DFT results

We ran hybrid DFT (HSE06) on the W₂Ta₂C₃Si (010) surface (C2/m) (6.1 Å thick film) and found that its density of states within about 0.2 eV of the Fermi level is 0.303 states/eV per atom.
We ran SOGGA on the Cu₂PtRh (112̄0) surface (R3m) (6.6 Å thick film) (remark: doubtful) and found that its density of states within about 0.2 eV of the Fermi level is 1.321 states/eV per atom.
We ran DFT (r2SCAN) on the Pt₃Fe (101̄1) surface (P6₃/mmc) (9.7 Å thick film) and found that its density of states within about 0.2 eV of the Fermi level is 0.793 states/eV per atom, its spin polarisation near the Fermi level is -17.91 % and its largest spin moment on one atom is 3.567 μB.
We ran DFT (r2SCAN) on Al₃Cu₇ (C2/m) and found that its density of states within about 0.2 eV of the Fermi level is 0.252 states/eV per atom.
When the (10-10) surface of LaRuIn (P-62m) (12.9 Å film) is calculated with HISS, the density of states within about 0.2 eV of the Fermi level is 0.409 states/eV per atom.
We ran hybrid DFT (HSE06) on the InPd₂SrSi (100) surface (P4/nmm) (6.5 Å thick film) and found that its density of states within about 0.2 eV of the Fermi level is 0.398 states/eV per atom.
When the (001) surface of Ta6RhPt5 (Immm) (17.8 Å film) is calculated with hybrid DFT (HSE06), the density of states within about 0.2 eV of the Fermi level is 0.522 states/eV per atom.
When Ga₅Co₂La (Immm) is calculated with DFT (LDA), the density of states within about 0.2 eV of the Fermi level is 0.525 states/eV per atom.
When the Pd₃Se₂ (0001) surface (R32) (13.0 Å thick film) is calculated with hybrid DFT (HSE06), the density of states within about 0.2 eV of the Fermi level is 0.521 states/eV per atom.
We ran r2SCAN+SOC on GaNiV (P6₃/mmc) and found that its density of states within about 0.2 eV of the Fermi level is 0.948 states/eV per atom.
We ran DFT-PBEsol on the Ni₃PtFe₂Mn₄ (110) surface (P4mm) (8.1 Å thick film) (remark: doubtful: the cells may be in different spin or electronic states, so their differences needn't come from the stated change) and found that its density of states within about 0.2 eV of the Fermi level is 1.004 states/eV per atom and its spin polarisation near the Fermi level is 16.35 %.
When the (110) surface of Nb2VMo (F-43m) (6.7 Å film) is calculated with HSEsol, the density of states within about 0.2 eV of the Fermi level is 0.886 states/eV per atom.
When the (001) surface of LaRhAl2 (Cmcm) (10.9 Å film) is calculated with v2-sregTM, the density of states within about 0.2 eV of the Fermi level is 0.645 states/eV per atom.
When AlZnBaSi₂ (I4̄m2) is calculated with DFT (r2SCAN), the density of states within about 0.2 eV of the Fermi level is 0.372 states/eV per atom.
When the InPtMg (100) surface (I4mm) (12.1 Å thick film) is calculated with BEEF-vdW, the density of states within about 0.2 eV of the Fermi level is 0.291 states/eV per atom.
When the ZnCaBa (110) surface (C2/m) (8.5 Å thick film) is calculated with r2SCAN+SOC, the density of states within about 0.2 eV of the Fermi level is 0.906 states/eV per atom.
When Cu₇Pd₂ (P3̄1m) is calculated with TM, the density of states within about 0.2 eV of the Fermi level is 0.372 states/eV per atom.
When the Ir₂HfSc (100) surface (I4/mmm) (6.6 Å thick film) is calculated with hybrid DFT (HSE06), the density of states within about 0.2 eV of the Fermi level is 0.485 states/eV per atom.
When SrScPt2Zn (I-4m2) is calculated with optB86b-vdW, the density of states within about 0.2 eV of the Fermi level is 0.497 states/eV per atom.
We ran r2SCAN-L on LaBi2Sb2 (Cmcm) and found that its density of states within about 0.2 eV of the Fermi level is 0.483 states/eV per atom.
When the InAu₂Mg₃ (101) surface (P4/mmm) (12.5 Å thick film) is calculated with DFT (r2SCAN), the density of states within about 0.2 eV of the Fermi level is 0.321 states/eV per atom.
We ran DFT (r2SCAN) on RhRuCaC₂ (I4̄m2) and found that its density of states within about 0.2 eV of the Fermi level is 0.329 states/eV per atom.
We ran r2SCAN+rVV10 on the Zr₄Mg₃ (0001) surface (P6₃/m) (7.5 Å thick film) and found that its density of states within about 0.2 eV of the Fermi level is 0.990 states/eV per atom.
When Mg3MnO4 (I4/mmm) is calculated with PBEsol+SOC (remark: not the ground state), the density of states within about 0.2 eV of the Fermi level is 0.074 states/eV per atom, the largest spin moment on one atom is 4.383 μB and the largest orbital moment on one atom, in size is 0.002 μB.